Calculated properties

Q: What does r2SCAN+rVV10 give for Cu2Cd3Zn4GeS10 in Pmm2?
A: The net magnetic moment μ is 0.00 μB per atom.